{"compound": "gas-phase reaction Ru(Me-amd)2(CO)2 + NH3 → Ru(NH2)(Me-amd)(CO)2 + HMe-amd", "system": "Me-amd: N,N'-dimethylacetamidinato", "method": "transition-state theory on r²SCAN-D4//PBE0-D3(BJ)", "remark": "not checked against measurements; the saddle lies below the separated products; the reactants first form a complex; the barrier from the reactants' complex may be much higher", "log10 of the reaction frequency per molecule (s⁻¹) in 100 Pa of co-reactant at 200 °C": -3.0, "log10 of the reaction frequency per molecule (s⁻¹) in 100 Pa of co-reactant at 300 °C": -0.8, "log10 of the reaction frequency per molecule (s⁻¹) in 100 Pa of co-reactant at 400 °C": 0.8}
{"compound": "Al substituting for Zr at the 180° domain wall on (010) in ferroelectric orthorhombic (Pca2_1) ZrO2", "system": "same tetragonal distortion in both domains, no polar-layer offset, q = -1, defect at nonpolar parent coordinates (0, 0, 0), 54 Å² of DW per defect", "method": "PBEsol on r²SCAN+rVV10 geometries", "remark": "not checked against measurements; the wall slides freely from some places; uncorrected for its images' field, which can attract the wall", "Eb to the domain wall (positive if attractive) [eV]": 0.380}
{"compound": "the gas-phase dissociative ionization e⁻ + WOCl2 → WOCl⁺ + Cl + 2 e⁻", "method": "CCSD(T)//ωB97X-D3(BJ)", "remark": "not checked against measurements; some of this molecule's thresholds have a large triples correction; a ground state's spin is unsure", "thermodynamic energy threshold E_thr at 0 K [eV]": 13.10}
{"compound": "gaseous TeO2Cl", "system": "name: chlorodioxotellurium", "method": "CCSD(T)//ωB97X-D3(BJ)", "remark": "not checked against measurements", "IP_vert [eV]": 10.87, "AIE (cation rearranges) [eV]": 9.32, "EA (vertical) [eV]": 4.26, "VDE (anion) [eV]": 4.67}
{"compound": "bare Ru(0001) surface", "system": "tricarbonyl(trimethylenemethane)ruthenium adsorbed on a full inhibitor layer of butylamine (bound by BuNH2 → C4H10N* + ½ H2; 2.5 per nm²), less one molecule per cell,, in-plane cell area 1.57 nm², pressure of the gas 10 Pa", "method": "transition-state theory on r²SCAN+rVV10", "remark": "not checked against measurements; with estimated vibrations", "log10(equilibrium coverage) of the molecularly adsorbed species at 250 °C, as a fraction of sites and with reactions neglected": 0.0}
{"compound": "C", "space_group": "Fd-3m", "system": "90° Shockley partial, Burgers vector 1/6⟨112⟩, line along ⟨110⟩, glide plane (111), core structure: glide set, with the double-period reconstruction, dipole array with cores 12 Å apart", "method": "dielectric-dependent r²SCAN hybrid on r²SCAN geometries", "remark": "the same calculation in HSE06 missed its lab check", "energy of the highest occupied state above the bulk valence band maximum, for a bulk band gap of 5.59 eV [eV]": 0.00, "lowest empty electronic level referenced to the bulk Ev (Eg,bulk = 5.59 eV) [eV]": 5.10}
{"compound": "melt-quenched amorphous InGaZnO4 (quench rate 3 K/ps)", "system": "O atom (bonded to 1 In and 2 Ga; 3.52 Å from the defect) at interstitial H (charge +1; as a hydroxyl; nearest metals Ga at 2.3 Å, In at 2.5 Å, In at 2.8 Å, In at 3.1 Å and Zn at 3.2 Å)", "method": "HSE06 on r²SCAN geometries", "remark": "such values missed their lab check; a learned potential made the glass", "¹⁷O quadrupolar coupling constant C_Q [MHz]": 5.19}
{"compound": "Ir(111), with a quarter layer of O in fcc hollows (2×2)", "system": "surface Ir atom (bonded to H and 9 Ir, and to Si of the adsorbate; 1.1 Å below the adsorbate-free surface's top heavy atom; one of 2 alike) beside reacted SiH3Cl (split into ClSi (on Ir and O), 2 × H (on Ir) and OH (with O from the slab, with no bond to the surface)), coverage 0.98 per nm²", "method": "PBEsol ΔSCF on r²SCAN+rVV10 geometries", "remark": "its lab check passed, but had no case like this; other products may be lower", "Ir 4f7/2 core-level binding energy (CLBE, Fermi-level reference, aligned to one measured peak) [eV]": 60.66, "Ir 4f7/2 BE shift from the substrate signal [eV]": -0.15}
{"compound": "single V atom on freestanding 1T-PtSe2 monolayer with one Se vacancy in the top Se layer", "method": "RPBE on r²SCAN+rVV10 geometries", "remark": "not checked against measurements", "Ea for penetration of the sheet from above, from the landing site [eV]": 2.27, "energy barrier for penetration through the sheet from below, measured from the landing site [eV]": 0.01}
{"compound": "Hf0.5Zr0.5O2/SiO2/(001) Si heterostructure", "system": "Si atom (bonded to 4 O at 1.61 to 1.64 Å; 2.9 Å into the amorphous SiO2 from the Si/SiO2 interface at the channel's upper face) in a stack", "method": "PBEsol ΔSCF on HSE06 geometries", "remark": "atoms' shifts narrowly missed their lab check; one small model of the interface; the frozen core made Si's shifts 12% too large in test molecules; includes this model's interface dipole", "Si 2p binding energy shift relative to the average inside the Si layer [eV]": 3.66, "initial-state ΔBE(Si 2p) vs. mean line in the Si interior [eV]": 1.70, "final-state term of ΔEB(Si 2p) relative to the mean line in the Si interior [eV]": 1.96}
{"compound": "slab of Si(111) whose top-layer atoms are each capped with one Br", "system": "etch step (*Si)3SiBr + HF(g) → (*Si)3SiF + HBr(g) (HF replacing Br), supercell cross-section 1.15 nm²", "method": "RPBE//r²SCAN+rVV10", "remark": "r2SCAN+rVV10 missed its lab check on barriers; a higher saddle may lie on the way", "activation energy from the adsorbed state [eV]": 2.01, "transition-state energy minus the sum of the isolated reactant energies [eV]": 2.00, "reverse barrier height measured from the adsorbed product state [eV]": 2.50}
{"compound": "rutile titanium dioxide", "system": "Cu_Ti defect, charge -2, spin 1/2, about C2h symmetry, nucleus: O with 2 Ti at 1.82 to 1.91 Å and 1 Cu at 2.10 Å, 2.1 Å from the atom with the most spin, mean of 2 alike", "method": "r²SCAN on HSE06 geometries", "¹⁷O quadrupolar coupling constant CQ [MHz]": -1.92, "Voronoi spin population of the atom [electrons]": 0.049}
{"compound": "Mo_4/ML-WSe2 (ML = monolayer)", "system": "most favorable adsorption geometry found, cluster unreacted with the surface", "method": "GGA-PBEsol", "remark": "the same calculation in r2SCAN+rVV10 missed its lab check; rests on an intact structure that is metastable against reacting with the surface", "energy per atom to break the cluster up completely into isolated adatoms on the surface [eV]": 2.79, "energy cost of splitting off one atom as an isolated adatom [eV]": 4.04, "formation energy per atom relative to the bulk metal [eV]": 3.37, "Eb/n relative to isolated gas-phase atoms (positive = bound) [eV]": 3.75, "binding energy relative to separate adsorbed clusters of 2 and 2 atoms (positive if bound) [eV]": 3.50}
{"compound": "a-InGaZnO (In:Ga:Zn = 1:3:6)", "system": "O atom (bonded to 1 Ga and 3 Zn; 3.62 Å from the defect) at interstitial H (charge -1; as H on metal; nearest metals Zn at 1.6 Å, Zn at 1.7 Å, Zn at 2.7 Å, Zn at 3.0 Å and Zn at 3.0 Å)", "method": "HSE06 on r²SCAN geometries", "remark": "such values missed their lab check; a learned potential made the glass; usually not the lowest form at this charge", "¹⁷O quadrupolar coupling constant C_Q [MHz]": -3.33}
{"compound": "Cr–Cu pair (neutral atoms, isolated)", "system": "most stable electronic state found", "method": "scalar-relativistic r²SCAN", "highest occupied one-electron energy level at an internuclear separation of 2 Å [eV]": -3.99, "highest occupied one-electron energy level at an internuclear separation of 2.2 Å [eV]": -4.10}
{"compound": "the gas-phase dissociative ionization e⁻ + Zn(NCO) → Zn + NCO⁺ + 2 e⁻", "method": "r²SCAN-D4//ωB97X-D3(BJ)", "remark": "not checked against measurements", "thermodynamic energy threshold E_thr at 0 K [eV]": 13.77}
{"compound": "cubic Ta (tantalum)", "space_group": "Im-3m, no. 229", "system": "stretched along [100] with all other stress components relaxed to a constant 8 GPa hydrostatic pressure, stress and strain in excess of their hydrostatic values", "method": "r²SCAN", "true stress at 1% tensile strain [GPa]": 1.59, "true stress at 2.5% tensile strain [GPa]": 3.99, "true stress at 5% tensile strain [GPa]": 7.66, "true stress at 7.5% tensile strain [GPa]": 10.4, "true stress at 10% tensile strain [GPa]": 12.8, "true stress at 12.5% tensile strain [GPa]": 14.5}
{"compound": "(31-41) twin boundary in WC-type WC", "method": "PBEsol + Landauer transport", "remark": "the same calculation in r2SCAN missed its lab check on pure metals' clean boundaries", "specific resistance [fΩ m²]": 6.89, "average electron reflection coefficient [%]": 67.7, "ballistic Landauer conductance per unit area [×10¹⁵ S/m²]": 0.09815}
{"compound": "a-InGaZnO (In:Ga:Zn = 2:1:1)", "system": "O atom (bonded to 3 In and 1 Zn at 2.03 to 2.29 Å), quenched, defect-free, sample ID 2", "method": "r²SCAN", "remark": "such values missed their lab check; a learned potential made the glass", "¹⁷O quadrupolar coupling constant C_Q [MHz]": 2.07, "electric field gradient asymmetry parameter": 0.85}
{"compound": "Rh_n cluster (n = 3) adsorbed on a 1T-phase HfS2 monolayer", "system": "putative global minimum, including any reaction with the surface", "method": "r²SCAN+rVV10", "remark": "this method missed its lab check; it reacts with the surface, and a lower structure may well be missing", "energy per atom to break the cluster up completely into isolated adatoms on the surface [eV]": 0.64, "formation energy per atom relative to the bulk metal [eV]": 0.95, "Eb/n relative to isolated gas-phase atoms (positive = bound) [eV]": 4.84}
{"compound": "the aqueous cleavage of the Si-Si bond of Si(OSiH3)2(SiH3)-SiH3 (a cluster model of silicon under its native oxide) by HF2⁻", "system": "3 further explicit waters, etchant at 1 mol/L, associative path", "method": "ωB97M-V/C-PCM//B3LYP-D4", "remark": "this method missed its lab check", "free energy of the pre-reaction complex with respect to the isolated reactants at 25 °C [kJ/mol]": 38.9, "Gibbs free energy of the first transition state (Si-F bond formation) relative to the separated reactants at 25 °C [kJ/mol]": 40.0, "ΔG for forming the first intermediate, an adduct, from the separate reactants at 25 °C [kJ/mol]": 33.0, "relative Gibbs energy of TS2 (Si-Si cleavage, 25 °C, separated reactants = 0) [kJ/mol]": 60.8, "second-intermediate free energy referenced to the free reactants (bond broken, entering group bonded to the centre, 25 °C) [kJ/mol]": 47.1, "G(TS3, 2 H transfers) − ΣG(isolated reactants) at 25 °C [kJ/mol]": 54.4}
{"compound": "cyclo[CH2CH2CH2CHCH]* → cyclo[CH2CH2CHCHCH]* + H* on Ni(111)", "method": "r²SCAN+rVV10//rev-vdW-DF2", "remark": "not checked against measurements", "energy of reaction with all species adsorbed separately [eV]": -0.11}
{"compound": "interstitial H in amorphous In-Ga oxide (In:Ga = 1:5)", "system": "180-atom sample no. 7", "method": "HISS + transition-state theory with r²SCAN prefactors", "remark": "a learned potential made the glass; the activation energy is too high, to judge by measurements", "lg(D / cm² s⁻¹) at 100 °C for q = +1": -21.3, "lg(D / cm² s⁻¹) at 200 °C for q = +1": -16.9, "lg(D / cm² s⁻¹) at 300 °C for q = +1": -14.1, "lg(D / cm² s⁻¹) at 400 °C for q = +1": -12.1}
{"compound": "CH3C(CH)O* + O* -> CH3C(C)O* + OH* on Mo (321)", "method": "optB88-vdW//rev-vdW-DF2", "remark": "the same calculation in rev-vdW-DF2 missed its lab check", "barrier height from the separately adsorbed reactants [eV]": 1.35}
{"compound": "MFM capacitor at 0 V (ferroelectric: tetragonal P4mm PbTiO3 (001), both electrodes: Pt (001))", "system": "17-cation-layer film, PbO termination, biaxial epitaxial strain of -1%, fcc-Pt strained to the film lattice, abrupt monodomain model", "method": "RPBE on r²SCAN+rVV10 geometries", "remark": "the same calculation in r2SCAN+rVV10 missed its lab check; includes any change in the interface's bonding", "switching-induced shift of the electron injection barrier (P away from minus toward the electrode) [eV]": 0.42}
{"compound": "2H-MoSe2 (P63/mmc) with Ta on 3.12% of the Mo sites (5.0×10²⁰ cm⁻³)", "system": "bulk layered crystal, periodic array of neutral dopants, at the undoped r2SCAN+rVV10 lattice, no spin-orbit coupling", "method": "LAK on r²SCAN+rVV10 geometries", "remark": "not checked against measurements", "free holes per dopant": 1}
{"compound": "Si-Sn bond oxidation in an aqueous medium with HO2⁻ as the oxidant (SiGeSn represented by a SiH2(OH)-SnH3 cluster)", "system": "3 extra explicit H2O, [etchant] = 1 M, multistep oxidation pathway", "method": "PBE0-D3(BJ)/SMD//B3LYP-D4", "remark": "this method missed its lab check; the change with temperature is unreliable", "log10 k (Eyring, per bond, k in s⁻¹, 80 °C, 1 M etchant)": 6.9}
{"compound": "bare Co(0001)", "system": "O atom (bonded to 3 Co of the surface) of adsorbed atomic O, coverage 1.19 per nm²", "method": "RPBE ΔSCF on r²SCAN+rVV10 geometries", "remark": "not checked against measurements", "O 1s binding energy shift relative to O bonded to 2 H in gas-phase H2O, with the work function of the adsorbate-free surface added [eV]": -5.59}
{"compound": "an O vacancy with added H near the interface of amorphous Al2O3 on amorphous InGaZn4O7", "system": "1.0 Å into the amorphous InGaZn4O7 from interface 1", "method": "TASK", "remark": "one site in one model; the passivant doesn't stay bonded at the defect; includes a wider rearrangement of the stack; its depth differs with its charge; the same calculation in HSE06 missed its lab check", "Fermi level above the amorphous InGaZn4O7 VBM at which charge states +3 and +1 have equal formation energy [eV]": 1.24}
{"compound": "cubic RuSi (ruthenium monosilicide)", "space_group": "Pm-3m, no. 221", "system": "Si_i defect", "method": "RPBE + transition-state theory with r²SCAN vibrations", "remark": "the same calculation in r2SCAN missed its lab check on diffusion in compounds; a lower path may exist", "log10(D_defect / cm² s⁻¹) at 300 °C": -3.5}
{"compound": "breaking of the Si–N bond by aqueous H3PO4 in a Si(OSiH3)2(OH)-NHSiH3 cluster representing silicon oxynitride", "system": "3 extra explicit H2O, [etchant] = 1 M, associative pathway", "method": "ωB97M-V/SMD//B3LYP-D4", "remark": "this method missed its lab check", "reactant complex (RC) electronic energy relative to infinitely separated reactants [kJ/mol]": -41.1, "electronic energy change from the separated reactants to the first transition state (forming the Si-O bond) [kJ/mol]": -35.7, "E_elec rel. to isolated reactants (INT, adduct) [kJ/mol]": -71.3, "electronic energy of TS2 (Si-N bond cleavage) relative to the separated reactants [kJ/mol]": -58.0, "electronic energy of the product complex relative to the isolated reactants [kJ/mol]": -110.9}
{"compound": "F on O's site in amorphous In-Ga-Zn oxide (In:Ga:Zn = 4:2:3)", "system": "at an O site originally bonded to Zn at 2.08 Å, In at 2.11 Å, In at 2.18 Å, In at 2.21 Å", "method": "HSE06 (relaxed in HSE06)", "remark": "a learned potential made the glass; not checked against measurements; one site in one model", "incorporation energy of ½F2 into the O vacancy (initial charge 0, final charge +1, Fermi energy at the CBM, negative if exothermic) [eV]": -4.65, "incorporation energy of ½F2 into the O vacancy (initial charge +2, final charge +1, Fermi energy at the CBM, negative if exothermic) [eV]": -4.58}